{"formula": "CrBr₂ (chromium dibromide)", "sg": "C2/m, no. 12", "xc": "r²SCAN+rVV10", "effective mass of electrons [m₀]": 1.55}
{"formula": "Pb₂SeI₂", "sg": "R3̄m, no. 166", "xc": "r²SCAN+rVV10", "effective mass of electrons [m₀]": 0.32}
{"formula": "Tl₂CaO₂ (thallium calcium oxide)", "sg": "R3̄m, no. 166", "xc": "r²SCAN+rVV10", "effective mass of electrons [m₀]": 0.79}
{"formula": "AgMgAlCl₆ (silver magnesium aluminum chloride)", "sg": "P312, no. 149", "xc": "r²SCAN+rVV10", "effective mass of electrons [m₀]": 0.42}
{"formula": "CsMo₂SbO₈", "sg": "Pcc2, no. 27", "xc": "DFT-r2SCAN", "effective mass of electrons [m₀]": 3.97}
{"formula": "NaTl₂VO₄ (sodium thallium vanadium oxide)", "sg": "Imm2, no. 44", "xc": "DFT-r2SCAN", "effective mass of electrons [m₀]": 1.11}
{"formula": "Si₁₇N₂₁", "sg": "C2/m, no. 12", "xc": "DFT-r2SCAN", "effective mass of electrons [m₀]": 1.02}
{"formula": "MgGa₂SiN₄", "sg": "Pmn2₁, no. 31", "xc": "DFT-r2SCAN", "effective mass of electrons [m₀]": 0.28}
{"formula": "ordered WSe₁.₅S₀.₅", "sg": "P6̄m2, no. 187", "xc": "r²SCAN+D4", "effective mass of electrons [m₀]": 0.79}
{"formula": "Lu₂AgAuO₄ (lutetium silver gold oxide)", "sg": "P2/m, no. 10", "xc": "DFT-r2SCAN", "effective mass of electrons [m₀]": 0.64}
{"formula": "CdI₂ (cadmium(II) iodide)", "sg": "P4₂/nmc, no. 137", "xc": "DFT-r2SCAN", "effective mass of electrons [m₀]": 0.28}
{"formula": "GeO2", "sg": "I-42d", "xc": "DFT-r2SCAN", "effective mass of electrons [m₀]": 0.50}
{"formula": "TlInO₂ (thallium indium oxide)", "sg": "R3̄m, no. 166", "xc": "DFT-r2SCAN", "effective mass of electrons [m₀]": 0.27}
{"formula": "MgIn2Se4", "sg": "R-3m", "xc": "DFT-r2SCAN", "effective mass of electrons [m₀]": 0.15}
{"formula": "anti-K2NiF4-type Ba₄As₂O", "xc": "DFT-r2SCAN", "effective mass of electrons [m₀]": 0.30}
{"formula": "ZnZr(BO₃)₂", "sg": "R3̄, no. 148", "xc": "DFT-r2SCAN", "effective mass of electrons [m₀]": 4.98}
{"formula": "NbTe4I", "sg": "C2/m", "xc": "r²SCAN+D4", "effective mass of electrons [m₀]": 1.04}
{"formula": "Li2BiSeBr3", "sg": "R3m", "xc": "r²SCAN+D4", "effective mass of electrons [m₀]": 0.38}
{"formula": "Tl₂Ti₄O₉ (thallium titanium oxide)", "sg": "C2/m, no. 12", "xc": "DFT-r2SCAN", "effective mass of electrons [m₀]": 2.90}
{"formula": "Ba₃Pb₅S₈ (barium lead sulfide)", "sg": "R3m, no. 160", "xc": "r²SCAN+rVV10", "effective mass of electrons [m₀]": 0.38}
{"formula": "NaBaSb (sodium barium antimonide)", "sg": "P6₃/mmc, no. 194", "xc": "r²SCAN+rVV10", "effective mass of electrons [m₀]": 0.34}
{"formula": "YBiS₂I₂", "sg": "Pmm2, no. 25", "xc": "r²SCAN+D4", "effective mass of electrons [m₀]": 0.30}
{"formula": "LiMnP (lithium manganese phosphide)", "sg": "P4/nmm, no. 129", "xc": "r²SCAN+rVV10", "effective mass of electrons [m₀]": 0.83}
{"formula": "Li3Au(OH)2", "sg": "Pmmn", "xc": "r²SCAN+D4", "effective mass of electrons [m₀]": 0.52}